First-principles data

According to HSE06-D3(BJ)//r²SCAN+rVV10, the reaction SiCl3CH3(g) → SiCl2CH3* + Cl* (dissociative adsorption; SiCl2CH3 goes to the C atom and Cl to the Si atom) at two bonded surface atoms (bare Si and bare C) on 4H-SiC(11-20) passivated with hydrogen except at the sites involved (in-plane supercell area of 1.07 nm²) (remark: its k-points omit Γ, so the gap may be too wide) has a calculated electronic gap of the thin slab model with its surface states prior to the reaction step of 2.69 eV, an E_HOMO − E_vac of the slab before the reaction step of -5.43 eV, an E_LUMO of the slab vs. vacuum (before the step) of -2.74 eV, a calculated energy gap of the thin slab including surface states at the reaction's saddle point of 3.02 eV and a calculated band gap of the thin slab with adsorbed products (surface states included) of 4.38 eV.